Calculated properties

HSE06 ΔSCF on r2SCAN geometries run on amorphous In-Ga-Zn oxide (In:Ga:Zn = 5:1:3), In atom (with a share of the trapped electrons; neighbours O at 2.15, 2.15, 2.22 and 2.28 Å; nearest metal Ga at 2.67 Å; 2.69 Å from the defect) at interstitial H (charge -1; as a hydroxyl; nearest metals Ga at 2.4 Å, In at 2.4 Å, In at 2.7 Å, Ga at 2.9 Å and In at 2.9 Å) (remark: not checked against measurements; a learned potential made the glass; the structure isn't a minimum in HSE06; metals trap two of the electrons, and in HSE06 such forms are almost never as stable as charge +1; includes a lasting rearrangement of the glass; without the cell's charged background, about 0.2 eV higher per unit of positive charge) finished: E_B(In 3d) − ⟨E_B(In 3d, defect-free film)⟩ = 0.03 eV
LAK ΔSCF on r2SCAN geometries run on low-density amorphous InGaZnO4 (4.75 g/cm³), In atom (with a share of the trapped electrons; neighbours O at 2.11, 2.21, 2.24 and 2.25 Å; nearest metal Zn at 2.58 Å; 1.52 Å from the defect) at an O vacancy (charge 0; the missing O was bonded to 1 In, 1 Ga and 1 Zn; nearest metals In at 1.5 Å, Zn at 1.7 Å, Ga at 2.7 Å, Zn at 2.9 Å and Zn at 3.5 Å) (remark: not checked against measurements; a learned potential made the glass; includes a lasting rearrangement of the glass) finished: E_B(In 3d) − ⟨E_B(In 3d, defect-free film)⟩ = -1.03 eV
LAK ΔSCF on r2SCAN geometries run on amorphous mixed oxide of indium, gallium and zinc in the atomic proportions 2:1:1, In atom (neighbours O at 2.14, 2.14, 2.24, 2.27, 2.32 and 2.56 Å; nearest metal Ga at 3.10 Å; 1.98 Å from the defect) at an O vacancy (charge +2; the missing O was bonded to 1 In and 2 Ga; nearest metals In at 2.0 Å, Ga at 2.6 Å, Ga at 2.7 Å, Zn at 3.1 Å and Zn at 3.3 Å) (remark: not checked against measurements; a learned potential made the glass; without the cell's charged background, about 0.2 eV higher per unit of positive charge) finished: E_B(In 3d) − ⟨E_B(In 3d, defect-free film)⟩ = 0.72 eV
HSE06 ΔSCF on r2SCAN geometries run on amorphous mixed oxide of indium, gallium and zinc in the atomic proportions 3:1:2, In atom (with a share of the trapped electrons; neighbours O at 2.11, 2.13 and 2.17 Å; nearest metal In at 2.80 Å; 3.19 Å from the defect) at an O vacancy holding one H (charge -1; as H on metal; the missing O was bonded to 1 In, 1 Ga and 2 Zn; nearest metals Zn at 1.9 Å, Ga at 1.9 Å, Zn at 2.4 Å, In at 3.2 Å and Ga at 3.4 Å) (remark: not checked against measurements; a learned potential made the glass; it may ionize in a larger cell; metals trap two of the electrons, and in HSE06 such forms are almost never as stable as charge +1; without the cell's charged background, about 0.2 eV higher per unit of positive charge) finished: E_B(In 3d) − ⟨E_B(In 3d, defect-free film)⟩ = -0.19 eV
HSE06 ΔSCF on r2SCAN geometries run on amorphous mixed oxide of indium, gallium and zinc in the atomic proportions 1:1:2, In atom (with a share of the trapped electrons; neighbours O at 2.10, 2.15 and 2.23 Å; nearest metal Zn at 2.78 Å; 1.76 Å from the defect) at an O vacancy (charge 0; the missing O was bonded to 1 In and 2 Zn; nearest metals In at 1.8 Å, Zn at 1.8 Å, Zn at 2.2 Å, Zn at 2.8 Å and In at 3.4 Å) (remark: not checked against measurements; a learned potential made the glass) finished: E_B(In 3d) − ⟨E_B(In 3d, defect-free film)⟩ = -0.48 eV
r2SCAN ΔSCF on HSE06 geometries run on a-HfO2/a-InGaZnO4 stack, In atom (bonded to 4 O at 2.01 to 2.18 Å; 2.4 Å from the defect's centre; 1.5 Å into the amorphous InGaZnO4 from the interface) at an O vacancy with added F (charge +1; 2.6 Å into the amorphous InGaZnO4 from the interface) in a stack (remark: atoms' shifts narrowly missed their lab check; one small model of the interface; includes a wider rearrangement of the stack) finished: In 3d CLS vs. the same atom with the defect absent = 0.43 eV
PBEsol ΔSCF on r2SCAN geometries run on bixbyite indium oxide, substitutional sulfur on the oxygen site (S_{O}), charge +2, atom: In with 5 O at 2.07 to 2.66 Å and 1 S at 2.37 Å, 2.4 Å from the defect (remark: such values missed their lab check, which had only other elements) finished: In 3d binding energy shift with respect to the corresponding site in the pristine bulk = 0.97 eV, ΔE_B(In 3d) relative to the perfect-crystal In site average = 0.98 eV
HSE06 ΔSCF run on a-SiO2/a-InGaZnO4 stack, In atom (bonded to 4 O at 2.09 to 2.15 Å and 1 F at 2.10 Å; bonded to the added F; 0.8 Å into the amorphous InGaZnO4 from the interface) at an O vacancy with added 2 F (charge 0; 1.3 Å into the amorphous InGaZnO4 from the interface) in a stack (remark: atoms' shifts narrowly missed their lab check; one small model of the interface) finished: In 3d chemical shift from the average binding energy in the bulk-like region of the amorphous InGaZnO4 in the absence of the defect = 1.38 eV
HSE06 ΔSCF on r2SCAN geometries run on amorphous mixed oxide of indium, gallium and zinc in the atomic proportions 3:1:1, In atom (neighbours O at 2.05, 2.09, 2.23, 2.23, 2.27 and 2.47 Å; nearest metal Ga at 3.23 Å), defect-free, quenched sample 4 (remark: not checked against measurements; a learned potential made the glass) finished: E_B(In 3d) − ⟨E_B(In 3d, defect-free film)⟩ = -0.09 eV
HSE06 ΔSCF on r2SCAN geometries run on amorphous In-Ga oxide (In:Ga = 1:1), In atom (neighbours O at 2.05, 2.06, 2.08 and 2.09 Å; nearest metal In at 3.29 Å; 2.22 Å from the defect) at an O vacancy (charge +2; the missing O was bonded to 3 In and 1 Ga; nearest metals In at 2.2 Å, Ga at 2.3 Å, In at 2.5 Å, In at 2.6 Å and Ga at 3.8 Å) (remark: not checked against measurements; a learned potential made the glass; without the cell's charged background, about 0.2 eV higher per unit of positive charge) finished: E_B(In 3d) − ⟨E_B(In 3d, defect-free film)⟩ = 0.96 eV
HSE06 ΔSCF on r2SCAN geometries run on amorphous In-Ga-Zn oxide (In:Ga:Zn = 2:1:2), In atom (with a share of the trapped electrons; neighbours O at 2.08, 2.35, 2.35 and 2.48 Å; nearest metal In at 2.87 Å; 2.06 Å from the defect) at an O vacancy holding one H (charge -1; as H on metal; the missing O was bonded to 3 In; nearest metals In at 2.1 Å, In at 2.1 Å, In at 2.2 Å, Ga at 3.3 Å and In at 3.3 Å) (remark: not checked against measurements; a learned potential made the glass; metals trap two of the electrons, and in HSE06 such forms are almost never as stable as charge +1; without the cell's charged background, about 0.2 eV higher per unit of positive charge) finished: E_B(In 3d) − ⟨E_B(In 3d, defect-free film)⟩ = -0.10 eV
HSE06 ΔSCF on r2SCAN geometries run on amorphous mixed oxide of indium, gallium and zinc in the atomic proportions 4:2:3, In atom (with a share of the trapped electrons; neighbours O at 2.13, 2.17 and 2.25 Å; nearest metal In at 2.95 Å; 1.88 Å from the defect) at an O vacancy holding one H (charge -1; as H on metal; the missing O was bonded to 3 In and 1 Zn; nearest metals In at 1.9 Å, In at 2.2 Å, In at 2.2 Å, In at 2.4 Å and Zn at 2.9 Å) (remark: not checked against measurements; a learned potential made the glass; it may ionize in a larger cell; metals trap two of the electrons, and in HSE06 such forms are almost never as stable as charge +1; without the cell's charged background, about 0.2 eV higher per unit of positive charge) finished: E_B(In 3d) − ⟨E_B(In 3d, defect-free film)⟩ = -0.56 eV
HSE06 ΔSCF on r2SCAN geometries run on amorphous InZnO_x (In/Zn = 1/1), In atom (neighbours O at 2.05, 2.07, 2.09 and 2.10 Å; nearest metal Zn at 3.12 Å; 2.29 Å from the defect) at an O vacancy (charge +2; the missing O was bonded to 2 In and 2 Zn; nearest metals Zn at 2.1 Å, In at 2.3 Å, In at 2.5 Å, Zn at 3.0 Å and Zn at 3.1 Å) (remark: not checked against measurements; a learned potential made the glass; without the cell's charged background, about 0.2 eV higher per unit of positive charge) finished: E_B(In 3d) − ⟨E_B(In 3d, defect-free film)⟩ = 0.42 eV
LAK ΔSCF on r2SCAN geometries run on amorphous mixed oxide of indium, gallium and zinc in the atomic proportions 4:1:1, In atom (with a share of the trapped electrons; neighbours O at 2.14, 2.24, 2.27 and 2.31 Å; nearest metal Zn at 2.80 Å; 2.67 Å from the defect) at interstitial H (charge -1; as a hydroxyl; nearest metals In at 2.3 Å, Zn at 2.4 Å, In at 2.5 Å, Zn at 2.5 Å and In at 2.7 Å) (remark: not checked against measurements; a learned potential made the glass; it may ionize in a larger cell; metals trap two of the electrons, and in HSE06 such forms are almost never as stable as charge +1; without the cell's charged background, about 0.2 eV higher per unit of positive charge) finished: E_B(In 3d) − ⟨E_B(In 3d, defect-free film)⟩ = -0.67 eV
HSE06 ΔSCF on r2SCAN geometries run on amorphous InGaO_x (In/Ga = 2/1), In atom (neighbours O at 2.11, 2.20, 2.22, 2.22 and 2.32 Å; H at 1.94 Å; nearest metal Ga at 3.06 Å; 1.94 Å from the defect) at an O vacancy holding one H (charge +1; as H on metal; the missing O was bonded to 3 In and 1 Ga; nearest metals In at 2.1 Å, Ga at 2.1 Å, In at 2.4 Å, In at 2.6 Å and In at 3.3 Å) (remark: not checked against measurements; a learned potential made the glass; without the cell's charged background, about 0.2 eV higher per unit of positive charge) finished: E_B(In 3d) − ⟨E_B(In 3d, defect-free film)⟩ = 0.47 eV
r2SCAN ΔSCF run on amorphous InZnO_x (In/Zn = 2/1), In atom (with a share of the trapped electrons; neighbours O at 2.08, 2.09, 2.24 and 2.29 Å; nearest metal Zn at 2.58 Å; 1.68 Å from the defect) at an O vacancy (charge 0; the missing O was bonded to 3 In and 1 Zn; nearest metals In at 1.7 Å, Zn at 1.8 Å, In at 2.2 Å, In at 3.0 Å and In at 3.3 Å) (remark: not checked against measurements; a learned potential made the glass; it may ionize in a larger cell) finished: E_B(In 3d) − ⟨E_B(In 3d, defect-free film)⟩ = -0.94 eV
HSE06 ΔSCF on r2SCAN geometries run on amorphous InGaO_x (In/Ga = 3/1), In atom (with a share of the trapped electrons; neighbours O at 2.07, 2.09, 2.09 and 2.31 Å; nearest metal Ga at 2.79 Å; 1.86 Å from the defect) at an O vacancy (charge 0; the missing O was bonded to 3 In and 1 Ga; nearest metals Ga at 1.6 Å, In at 1.9 Å, In at 2.4 Å, In at 2.5 Å and In at 3.7 Å) (remark: not checked against measurements; a learned potential made the glass) finished: E_B(In 3d) − ⟨E_B(In 3d, defect-free film)⟩ = -0.32 eV
HSE06 ΔSCF on r2SCAN geometries run on amorphous InGaO_x (In/Ga = 1/2), In atom (neighbours O at 2.11, 2.15, 2.20, 2.31 and 2.63 Å; H at 1.75 Å; nearest metal Ga at 3.10 Å; 1.75 Å from the defect) at interstitial H (charge -1; as H on metal; nearest metals In at 1.8 Å, In at 2.0 Å, Ga at 2.8 Å, In at 3.0 Å and In at 3.6 Å) (remark: not checked against measurements; a learned potential made the glass; usually not the lowest form at this charge; includes a lasting rearrangement of the glass; without the cell's charged background, about 0.2 eV higher per unit of positive charge) finished: E_B(In 3d) − ⟨E_B(In 3d, defect-free film)⟩ = -0.02 eV
r2SCAN ΔSCF run on amorphous In-Ga-Zn oxide (In:Ga:Zn = 10:1:1), In atom (neighbours O at 2.10, 2.14, 2.14 and 2.21 Å; H at 1.80 Å; nearest metal In at 3.32 Å; 1.8 Å from the defect) at an O vacancy holding one H (charge -1; as H on metal; the missing O was bonded to 4 In; nearest metals In at 1.7 Å, In at 1.9 Å, In at 2.2 Å, In at 3.1 Å and In at 3.7 Å) (remark: not checked against measurements; a learned potential made the glass; it may ionize in a larger cell; metals trap two of the electrons, and in HSE06 such forms are almost never as stable as charge +1; without the cell's charged background, about 0.2 eV higher per unit of positive charge) finished: E_B(In 3d) − ⟨E_B(In 3d, defect-free film)⟩ = 0.16 eV
r2SCAN ΔSCF run on amorphous mixed oxide of indium, gallium and zinc in the atomic proportions 2:2:1, In atom (with a share of the trapped electrons; neighbours O at 2.18, 2.23, 2.27, 2.29 and 2.42 Å; nearest metal Ga at 2.64 Å; 2.75 Å from the defect) at interstitial H (charge -1; as a hydroxyl; nearest metals Zn at 2.3 Å, Ga at 2.4 Å, Ga at 2.4 Å, In at 2.8 Å and In at 2.9 Å) (remark: not checked against measurements; a learned potential made the glass; it may ionize in a larger cell; metals trap two of the electrons, and in HSE06 such forms are almost never as stable as charge +1; without the cell's charged background, about 0.2 eV higher per unit of positive charge) finished: E_B(In 3d) − ⟨E_B(In 3d, defect-free film)⟩ = -0.43 eV
PBEsol ΔSCF on HSE06 geometries run on Al2O3 on the As-terminated (001) face of In0.5Ga0.5As, In atom (bonded to 4 As at 2.58 to 2.84 Å; 2.3 Å into the In0.5Ga0.5As from the interface) in a stack (remark: atoms' shifts narrowly missed their lab check; one small model of the interface; the alloy is an ordered stand-in) finished: In 3d XPS peak shift toward higher binding energy from the average position inside the In0.5Ga0.5As = 0.07 eV, In 3d XPS shift (initial-state part, referenced to the average peak position inside the In0.5Ga0.5As) = 0.07 eV, ΔBE(In 3d) from final-state screening (vs. In0.5Ga0.5As interior average) = 0.00 eV